With HSE06 ΔSCF on r2SCAN geometries, we obtain for a Ga atom (with a share of the trapped electrons; neighbours O at 1.89, 1.92 and 2.08 Å; nearest metal Ga at 2.54 Å; 1.28 Å from the defect) at an O vacancy holding one H (charge -1; as H on metal; the missing O was bonded to 3 Ga; nearest metals Ga at 1.3 Å, Ga at 1.6 Å, Ga at 2.6 Å, Ga at 3.5 Å and Ga at 3.5 Å) in amorphous Ga2O3 (remark: not checked against measurements; a learned potential made the glass; metals trap two of the electrons, and in HSE06 such forms are almost never as stable as charge +1; without the cell's charged background, about 0.2 eV higher per unit of positive charge) a Ga 2p chemical shift in binding energy, referenced to the average of all Ga sites in the defect-free film of -0.42 eV.
Calculations on a Ga atom (neighbours O at 1.86, 1.91, 1.93, 1.95 and 2.17 Å; nearest metal Ga at 2.76 Å) in non-crystalline InGaZnO4 (non-defective cell, melt-quench realization 8) with LAK ΔSCF on r2SCAN geometries (remark: not checked against measurements; a learned potential made the glass) yield a Ga 2p chemical shift in binding energy, referenced to the average of all Ga sites in the defect-free film of 0.30 eV.
Calculations on a Ga atom (neighbours O at 1.80, 1.81 and 1.87 Å; H at 1.65 Å; nearest metal Zn at 2.64 Å; 1.65 Å from the defect) at an O vacancy holding one H (charge +1; as H on metal; the missing O was bonded to 2 Ga and 2 Zn; nearest metals Ga at 1.9 Å, Zn at 2.1 Å, Zn at 2.5 Å, Ga at 3.0 Å and Zn at 3.1 Å) in amorphous oxide with a metal composition of In:Ga:Zn = 1:3:6 with r2SCAN ΔSCF (remark: not checked against measurements; a learned potential made the glass; without the cell's charged background, about 0.2 eV higher per unit of positive charge) yield a Ga 2p chemical shift in binding energy, referenced to the average of all Ga sites in the defect-free film of -0.19 eV.
With HSE06 ΔSCF on r2SCAN geometries, we obtain for a Ga atom (neighbours O at 1.81, 1.90 and 1.96 Å; H at 1.62 Å; nearest metal In at 2.99 Å; 1.62 Å from the defect) at an O vacancy holding one H (charge +1; as H on metal; the missing O was bonded to 1 In and 2 Ga; nearest metals Ga at 1.8 Å, In at 2.0 Å, Ga at 2.7 Å, Zn at 3.2 Å and In at 3.3 Å) in amorphous In-Ga-Zn oxide (In:Ga:Zn = 2:1:1) (remark: not checked against measurements; a learned potential made the glass; without the cell's charged background, about 0.2 eV higher per unit of positive charge) a Ga 2p chemical shift in binding energy, referenced to the average of all Ga sites in the defect-free film of 0.33 eV.
Calculations on a Ga atom (neighbours O at 1.82, 1.89, 1.91 and 1.92 Å; nearest metal Ga at 3.11 Å; 1.91 Å from the defect) at an O vacancy (charge +2; the missing O was bonded to 4 Ga; nearest metals Ga at 1.9 Å, Ga at 2.1 Å, Ga at 2.2 Å, Ga at 2.4 Å and Ga at 3.6 Å) in amorphous oxide of Ga and Zn in the atomic ratio 5:1 with LAK ΔSCF on r2SCAN geometries (remark: not checked against measurements; a learned potential made the glass; without the cell's charged background, about 0.2 eV higher per unit of positive charge) yield a Ga 2p chemical shift in binding energy, referenced to the average of all Ga sites in the defect-free film of 0.53 eV.
With HSE06 ΔSCF on r2SCAN geometries, we obtain for S on N's site next to a vacancy of N in wurtzite GaN (space group P63mc) (charge 0, atom: Ga with 2 N at 1.96 to 1.97 Å, 1 S at 2.40 Å and 1 Ga at 2.47 Å, 1.7 Å from the defect) (remark: such values missed their lab check, which had only other elements) a ΔE_B(Ga 2p) relative to the perfect crystal of -0.21 eV.
Calculations on gallium at the magnesium position (GaMg) in MgO (charge -1, atom: Ga with 6 O at 2.30 to 2.32 Å and 8 Mg at 2.96 to 2.97 Å, part of the defect) with r2SCAN ΔSCF (remark: such values missed their lab check, which had only other elements) yield a Ga 2p core-level shift with respect to Ga_Mg in the +1 charge state of -2.77 eV, a Ga 2p BE shift due to initial-state effects, relative to the Ga-on-Mg defect at q = +1 of -2.26 eV and a final-state contribution to the Ga 2p core-level shift relative to Ga on the Mg site in charge state +1 of -0.51 eV.
With HSE06 ΔSCF on r2SCAN geometries, we obtain for a Ga atom (neighbours O at 1.96, 1.97, 2.00 and 2.04 Å; H at 1.63 and 1.78 Å; nearest metal Ga at 2.93 Å; 1.63 Å from the defect) at an O vacancy holding two H (charge 0; as two H on metals; the missing O was bonded to 1 In and 2 Ga; nearest metals Ga at 1.8 Å, In at 2.1 Å, Ga at 2.5 Å, Zn at 3.3 Å and Ga at 3.4 Å) in amorphous oxide with a metal composition of In:Ga:Zn = 2:3:1 (remark: not checked against measurements; a learned potential made the glass) a Ga 2p chemical shift in binding energy, referenced to the average of all Ga sites in the defect-free film of -0.60 eV.
Calculations on a Ga atom (with a share of the trapped electrons; neighbours O at 1.91, 1.92 and 1.94 Å; nearest metal Ga at 2.40 Å; 2.02 Å from the defect) at an O vacancy holding one H (charge -1; as H on metal; the missing O was bonded to 2 Ga and 1 Zn; nearest metals Ga at 1.3 Å, Ga at 2.0 Å, Zn at 2.1 Å, Ga at 3.1 Å and Ga at 3.3 Å) in amorphous oxide of Ga and Zn in the atomic ratio 2:1 with LAK ΔSCF on r2SCAN geometries (remark: not checked against measurements; a learned potential made the glass; metals trap two of the electrons, and in HSE06 such forms are almost never as stable as charge +1; without the cell's charged background, about 0.2 eV higher per unit of positive charge) yield a Ga 2p chemical shift in binding energy, referenced to the average of all Ga sites in the defect-free film of -0.18 eV.
With r2SCAN ΔSCF, we obtain for Ga on In's site next to interstitial O in bixbyite In2O3 (space group Ia-3) (charge 0, on the In site with 6 O at 2.13 to 2.23 Å, atom: Ga with 6 O at 1.91 to 2.24 Å, part of the defect) (remark: such values missed their lab check, which had only other elements) a Ga 2p core-level shift with respect to Ga_In in the 0 charge state of -0.09 eV, a Ga 2p BE shift due to initial-state effects, relative to the Ga-on-In defect at q = 0 of -0.08 eV and a final-state contribution to the Ga 2p core-level shift relative to Ga on the In site in charge state 0 of -0.01 eV.
Calculations on a Ga atom (neighbours O at 1.84, 1.87 and 1.87 Å; H at 1.57 Å; nearest metal In at 3.01 Å; 1.57 Å from the defect) at an O vacancy holding one H (charge +1; as H on metal; the missing O was bonded to 2 Ga and 1 Zn; nearest metals Ga at 1.8 Å, Zn at 2.1 Å, Ga at 2.3 Å, Zn at 2.9 Å and In at 3.2 Å) in amorphous oxide with a metal composition of In:Ga:Zn = 2:1:2 with r2SCAN ΔSCF (remark: not checked against measurements; a learned potential made the glass; without the cell's charged background, about 0.2 eV higher per unit of positive charge) yield a Ga 2p chemical shift in binding energy, referenced to the average of all Ga sites in the defect-free film of 0.14 eV.
Calculations on a Ga atom (neighbours O at 1.84, 1.90, 1.90, 2.03 and 2.06 Å; nearest metal In at 3.00 Å) in amorphous oxide with a metal composition of In:Ga:Zn = 5:1:3 (non-defective cell, melt-quench realization 3) with HSE06 ΔSCF on r2SCAN geometries (remark: not checked against measurements; a learned potential made the glass) yield a Ga 2p chemical shift in binding energy, referenced to the average of all Ga sites in the defect-free film of 0.22 eV.
With PBEsol ΔSCF on HSE06 geometries, we obtain for a Ga atom (bonded to 4 N at 1.94 to 1.96 Å; 3.4 Å from the defect's centre; 1.6 Å into the Al0.25Ga0.75N from the interface at the Ga face (0001) of GaN) at interstitial H (charge +1; 2.7 Å into the Al0.25Ga0.75N from the interface at the Ga face (0001) of GaN) in a stack of epitaxial Al0.25Ga0.75N constrained to the in-plane lattice of its GaN(0001) substrate (remark: atoms' shifts narrowly missed their lab check; one small model of the interface; the alloy is an ordered stand-in) a change in the same atom's Ga 2p binding energy on introducing the defect of 0.29 eV, an initial-state term of ΔE_B(Ga 2p) relative to the same atom in the defect-free model of 0.28 eV and a final-state (screening) contribution to the Ga 2p binding energy shift relative to the same atom in the defect-free structure of 0.01 eV.
Calculations on interstitial oxygen (O_i) in GaAs (charge -2, atom: Ga with 1 O at 2.06 Å and 4 As at 2.45 to 2.70 Å, 2.1 Å from the defect) with HSE06 ΔSCF on r2SCAN geometries (remark: such values missed their lab check, which had only other elements; one k-point can split like atoms by about 0.3 eV) yield a ΔE_B(Ga 2p) relative to the perfect crystal of -0.78 eV.